Computed values

| Compound | Space group | Case | Method | Remark | ΔE_sub [eV] |
|---|---|---|---|---|---|
| In6P5As | Pm | Si substituting for P (site 2 of 5), 1 in 10 | PET-OMat-S (machine-learned potential) | - | 1.49 |
| HfCoSi | Pnma | Mo substituting for Co, 1 in 8 | r2SCAN | - | 1.30 |
| CuPN2 | I-42d, #122 | B_P, on 1 of 8 sublattice sites | SOGGA11 | doubtful: it includes the strain energy of another functional's geometry | -0.20 |
| Cd8SeTe7 | P3m1, #156 | P_Se, on 1 of 4 sublattice sites | r2SCAN+D4 | doubtful: it includes the strain energy of another functional's geometry | 2.20 |
| Sr2Ag4SbAs3 | C222 | Ge substituting for As (8-fold site), 1 in 9 | HSE06 | - | 0.29 |
| Pb6SSe2Te3 | P3m1 | In substituting for Pb (site 1 of 6), 1 in 18 | HSE06 | doubtful: it includes the strain energy of another functional's geometry | 0.73 |
| MgPd2Cu | C2/m, #12 | Co_Cu, on 1 of 8 sublattice sites | PBEsol | - | 1.01 |
| Ca2Rh3Pt | R-3m, #166 | Ba_Ca, on 1 of 8 sublattice sites | PBEsol | - | 1.06 |